crystal  symmetry  method  remark  formation energy [eV per atom]
Re1 S3 Se1 V1  P3m1, #156  MACE-MPA-0 (machine-learned potential)  doubtful: it includes the strain energy of another functional's geometry  -0.49
Cd1 O2 Se1 Ti1  P4/mmm, #123  RPBE  -  -1.65
SnPtS4  P2/m  DFT (r2SCAN)  doubtful: it includes the strain energy of another functional's geometry  -0.49
Bi1 Fe2 O6 Ru1  R3, #146  MS2  doubtful: it includes the strain energy of another functional's geometry  -1.16